First-principles data

| Crystal | Method | Remark | Result |
|---|---|---|---|
| Ru(CH<sub>3</sub>)* → Ru* + CH<sub>3</sub>* on the Ru(0001) surface | harmonic transition-state theory on RPBE//rev-vdW-DF2 | - | log10 k<sub>f</sub>(200 °C) in s⁻¹ 3.1; log10 k<sub>f</sub>(300 °C) in s⁻¹ 4.6; log10 k<sub>f</sub>(400 °C) in s⁻¹ 5.7; log10 k<sub>b</sub> (s⁻¹ per site, unit coverages) at 300 °C 8.2 |
| the reaction SiH2Br2* → SiHBr2* + H* on Mo(111) | harmonic transition-state theory on rev-vdW-DF2 | this method missed its lab check on barriers; it probably has a faster way to split; the saddle is mainly another motion than the bond's breaking; further bonds break past the saddle | log10 k<sub>f</sub>(200 °C) in s⁻¹ 12.6; log10 k<sub>f</sub>(300 °C) in s⁻¹ 12.7; log10 k<sub>f</sub>(400 °C) in s⁻¹ 12.7; log10 k<sub>b</sub> (s⁻¹ per site, unit coverages) at 300 °C -7.3; log₁₀ of the surface reaction probability per collision from the gas phase at 300 °C 0.0 |
| CCHCHCHCCHC* → CHCCHCHCHC* + C* on Rh(211) | harmonic transition-state theory on optB88-vdW//rev-vdW-DF2 | the same calculation in rev-vdW-DF2 missed its lab check on barriers | log10 k<sub>f</sub>(200 °C) in s⁻¹ 0.4; log10 k<sub>f</sub>(300 °C) in s⁻¹ 2.7; log10 k<sub>f</sub>(400 °C) in s⁻¹ 4.2; log10 k<sub>b</sub> (s⁻¹ per site, unit coverages) at 300 °C -1.3 |
| the reaction HCOO* → CO2* + H* on Ir(211) | harmonic transition-state theory on RPBE//rev-vdW-DF2 | a much lower path may exist | log10 k<sub>f</sub>(200 °C) in s⁻¹ 3.5; log10 k<sub>f</sub>(300 °C) in s⁻¹ 5.2; log10 k<sub>f</sub>(400 °C) in s⁻¹ 6.4; log10 k<sub>b</sub> (s⁻¹ per site, unit coverages) at 300 °C 4.5 |